DFT results

crystal & symmetry & theory & remark & enthalpy of mixing ΔH$_{mix}$ from the R$\bar{3}$m end members Ru$_{2}$Co$_{3}$ and Ru$_{2}$Ni$_{3}$ [meV per atom] \\
\hline
Ru$_{4}$CoNi$_{5}$ & P2/m & rVV10 & doubtful: it includes the strain energy of another functional's geometry & 2.299 \\
Ru$_{2}$Co$_{2}$Ni & P2/m & rVV10 & doubtful: it includes the strain energy of another functional's geometry & -0.106 \\